Calculated properties

harmonic transition-state theory on optB88-vdW//rev-vdW-DF2 gives CHCCCHCO(ads) → CHCCCHC(ads) + O(ads) on the Ir(100) surface (remark: the same calculation in rev-vdW-DF2 missed its lab check on barriers) a log10 of the forward rate coefficient in s⁻¹ at 200 °C of 2.0, a log10 of the forward rate coefficient in s⁻¹ at 300 °C of 3.8, a log10 of the forward rate coefficient in s⁻¹ at 400 °C of 5.0 and a lg(k_rev/s⁻¹) at 300 °C, site-normalised, unit coverages of 7.2.
harmonic transition-state theory on rev-vdW-DF2 gives the reaction Ru(EtCp)(dmpd)* + O* → Ru(cyclo[C(CH2CH3)CCHCHCH])(dmpd)* + OH* on Ru(10-15) (dmpd: 2,4-dimethylpentadienyl) (remark: this method missed its lab check on barriers; the barrier may be far too high, as the path may not begin at the reactant's lowest pose) a log10 of the forward reaction rate per site in s⁻¹ at unit coverages and 200 °C of -0.8, a log10 of the forward reaction rate per site in s⁻¹ at unit coverages and 300 °C of 1.7 and a log10 of the forward reaction rate per site in s⁻¹ at unit coverages and 400 °C of 3.4.
harmonic transition-state theory on r²SCAN+rVV10//rev-vdW-DF2 gives the reaction Rh(CH2CHCHCH2)(Cp)* → Rh(CH2CHCCH2)(Cp)* + H* on Rh(111) precovered with 7.6 CO per nm² (surface cell area 1.57 nm²) (remark: the same calculation in rev-vdW-DF2 missed its lab check on clean surfaces' barriers; an adsorbate's ring lies on the surface, and has nearly left its metal; the slab's lower magnetic state isn't used; may be too fast, as any rise to the separated fragments isn't counted) a log10 of the forward rate coefficient in s⁻¹ at 200 °C of 1.3, a log10 of the forward rate coefficient in s⁻¹ at 300 °C of 3.3 and a log10 of the forward rate coefficient in s⁻¹ at 400 °C of 4.8.